## α-quartz GeO₂ [P3₁21], defect pair of a Ge-site vacancy and a H interstitial defect, charge 0, spin 1/2, about C1 symmetry, nucleus: Ge with 4 O at 1.73 to 1.78 Å, 1.78 Å from the atom with the most spin
DD-PBE0 on HSE06 geometries results
remark: the isotropic part lacks core polarization
isotropic ⁷³Ge hyperfine coupling a: 24.9 MHz
axial ⁷³Ge hyperfine coupling b (A∥ = a + 2b): 0.56 MHz

## diamond-cubic Ge [Fd-3m], interstitial vanadium (V, which isn't a vacancy), at the measured lattice, charge +2, spin 3/2, about Td symmetry, nucleus: Ge with 4 Ge at 2.44 to 2.52 Å and 1 V at 2.58 Å, 2.58 Å from the atom with the most spin, mean of 4 alike
HSE06 results
remark: the isotropic part lacks core polarization
isotropic ⁷³Ge hyperfine coupling a: 4.88 MHz
axial ⁷³Ge hyperfine coupling b (A∥ = a + 2b): 0.25 MHz